According to r2SCAN, Mn<sub>3</sub>Co<sub>2</sub>IrSi<sub>6</sub> (C2/m) has a heat of formation of -0.32 eV per atom. At the HSE06 level, KCd<sub>2</sub>Zn<sub>2</sub>As<sub>3</sub>(11-20) (R-3m) (6.3 Å film) shows a surface energy σ of 0.47 J m⁻². At the BEEF-vdW level, the point defect Pb<sub>Al</sub> in InAlTe<sub>3</sub> (R3m) (1 in 7) (remark: doubtful: the result may have an error that comes from the set-up or the analysis) shows a DOS near E<sub>F</sub> (about ±0.4 eV) of 0.356 states/eV per atom. At the HSE06 level, N substituting for O (2-fold site) in SrBi2TiO6 (R3) (16.7% N) shows a calculated largest energy gap near the Fermi level of 2.438 eV and a calculated energy of the lowest unoccupied state relative to the highest occupied state of 0.000 eV. According to HISS, the point defect Sn<sub>Bi</sub><sup>0</sup> in Au<sub>2</sub>In<sub>2</sub>SnBi (R3m) (24-atom cell) has a DOS near E<sub>F</sub> (about ±0.4 eV) of 0.311 states/eV per atom. At the rev-vdW-DF2 level, Ti<sub>3</sub>Pd<sub>4</sub> (I4/mmm) shows a DOS near E<sub>F</sub> (about ±0.2 eV) of 0.958 states/eV per atom. According to PBEsol, a (11-20) film of ZrTa2WC4 (about 8 Å thick, with Nb for the outermost Ta) has a WF of 3.84 eV. At the PBEsol level, MgPd<sub>5</sub>Al<sub>4</sub> (P4/mmm) shows a mean atomic volume of 14.4 Å³/atom. At the PET-OMAD-S (machine-learned potential) level, SrRhZn(100) (P4/nmm) (11.2 Å film) shows a surface energy σ of 0.91 J m⁻². At the HSE06 level, a (100) film of Zr2ZnIn (about 11 Å thick ({110} on the underlying tetragonal axes), with Sn for the outermost In) shows a calculated band gap E<sub>g</sub> of 0.00 eV. According to HSE12s, the point defect Vac<sub>Ti</sub><sup>0</sup> (site 7 of 7) in Ti<sub>7</sub>VC<sub>2</sub>N<sub>6</sub> (P1) (32-atom cell) has a DOS near E<sub>F</sub> (about ±0.4 eV) of 0.293 states/eV per atom. According to HSE06, ordered IrI₂.₅Br₀.₅ (Cm) (remark: doubtful: it includes the strain energy of another functional's geometry) has an energy of mixing ΔE<sub>mix</sub> (reference states: IrI<sub>3</sub> and IrBr<sub>3</sub>, both in space group C2/m) of 4.016 meV/atom. At the r2SCAN level, Ta<sub>5</sub>Nb<sub>2</sub>Ni<sub>6</sub> (R-3m) shows a DOS near E<sub>F</sub> (about ±0.4 eV) of 0.918 states/eV per atom. According to r2SCAN+D3(BJ), ordered Mg<sub>0.6</sub>Zn<sub>0.4</sub>(100) (Immm) (4.4 Å film) (remark: doubtful) has a DOS near E<sub>F</sub> (about ±0.2 eV) of 0.407 states/eV per atom. At the PBEsol level, Ba<sub>3</sub>SrCa<sub>2</sub>(110) (P4/mmm) (13.2 Å film) shows a surface energy σ of 0.40 J m⁻². At the r2SCAN+rVV10 level, NbMoCr<sub>2</sub>C<sub>2</sub> (P4mm) shows a DOS near E<sub>F</sub> (about ±0.4 eV) of 0.611 states/eV per atom. According to optB88-vdW, the point defect Ge<sub>Si</sub> in La<sub>2</sub>RhSi<sub>3</sub> (P6/mmm) (1 in 12) has a DOS near E<sub>F</sub> (about ±0.4 eV) of 0.462 states/eV per atom. According to r2SCAN+D3(BJ), ordered In<sub>0.75</sub>Ga<sub>0.25</sub>Se (P3m1) has a unit cell dimension a of 3.952 Å and a cell parameter along the c axis of 16.72 Å. At the r2SCAN+SOC level, the point defect He<sub>i</sub><sup>0</sup> in ScHf<sub>3</sub>Ir<sub>12</sub> (P4/mmm) (32-atom cell, from the pure elements) (remark: doubtful: it includes the strain energy of another functional's geometry) shows a formation energy E<sub>f</sub> of 4.40 eV. According to HSE06, Ca3Zn2Si4 (C2/m) has a calculated band gap E<sub>g</sub> of 0.00 eV. According to MS0, BaMgGaSn<sub>2</sub>(100) (I-4m2) (7.0 Å film) (remark: doubtful: it includes the strain energy of another functional's geometry) has a surface energy σ of 0.65 J m⁻². According to PBEsol, Ti5WMn4 (P4/mmm) has a unit cell dimension a of 2.960 Å, a cell parameter along the c axis of 15.16 Å, a density ρ of 8.040 g cm⁻³, a mean nearest-neighbour (NN) spacing of 2.555 Å and a shortest interatomic distance of 2.516 Å. At the PET-OMat-S+D3(BJ) (machine-learned potential) level, the point defect Al<sub>Ge</sub> in ZrPdGe (Pnma) (1 in 8) shows an energy of substitution of 0.67 eV. According to r2SCAN+SOC, Pd<sub>3</sub>S<sub>2</sub>(10-11) (R32) (13.1 Å film) (remark: doubtful: it includes the strain energy of another functional's geometry) has a surface energy σ of 0.61 J m⁻². At the r2SCAN+D3(BJ) level, the point defect I<sub>Se</sub> (site 2 of 4) in NbW<sub>3</sub>Se<sub>8</sub> (Pmm2) (1 in 16) shows a unit cell dimension a of 3.350 Å, a cell parameter along the c axis of 5.806 Å, an average distance from the impurity site to the 3 nearest atoms of 2.747 Å and a relative variation of the volume per atom of -0.059 %. At the r2SCAN+rVV10 level, a neutral Pt vacancy (next to 1 Fe, 7 Ni and 4 Pt) in FePt6Ni5 (Cmmm) (36-atom cell, from the pure elements) (remark: doubtful: it includes the strain energy of another functional's geometry) shows a formation energy E<sub>f</sub> of 2.15 eV. According to r2SCAN, a (100)-oriented slab of CaNi<sub>2</sub>Ga<sub>2</sub> (about 8 Å thick, with Li for the outermost Ca) has a DOS near E<sub>F</sub> (about ±0.2 eV) of 0.527 states/eV per atom. At the r2SCAN+D3(BJ) level, the point defect Se<sub>Cl</sub> in Y<sub>2</sub>H<sub>2</sub>ClI<sub>3</sub> (P3m1) (1 in 4) shows an energy of substitution of 2.98 eV. According to PBEsol, Cr<sub>7</sub>Fe (R-3m) has a unit cell dimension a of 7.937 Å and a cell parameter along the c axis of 9.737 Å. At the HSE06 level, Hf<sub>2</sub>Ni<sub>3</sub>Cu<sub>4</sub>(001) (C2/m) (12.0 Å film) shows a calculated band gap E<sub>g</sub> of 0.00 eV. According to PBEsol, Nb<sub>5</sub>C<sub>2</sub> (C2/c) has a bulk elastic modulus of 226 GPa. At the r2SCAN+SOC level, the point defect Ta<sub>Hf</sub> in Hf<sub>2</sub>Pd<sub>9</sub>Sn (P4/mmm) (1 in 4) shows a DOS near E<sub>F</sub> (about ±0.4 eV) of 0.288 states/eV per atom.